Calculations on mobile electrons in ordered Sc2Se2.5S0.5 (C2/m, No. 12) with r2SCAN + spin-orbit coupling (remark: The undoped crystal's own electrons and holes change the coefficient by 10 μV/K or more up to 10²⁰ per cm³ at 300 K, up to 10²⁰ at 600 K and up to 10²⁰ at 900 K, and the second set's often at heavier doping and lower temperature too. Those values hang on the overlap, and on giving electrons and holes the same relaxation time. r2SCAN can close a real gap. HSE06 gives these bands a gap of 0.40 eV) yield a maximum power factor divided by relaxation time at room temperature of 3.5 ×10¹⁰ W/(m K² s), a maximum power factor divided by relaxation time at 600 K of 7.2 ×10¹⁰ W/(m K² s) and a maximum power factor divided by relaxation time at 900 K of 10 ×10¹⁰ W/(m K² s).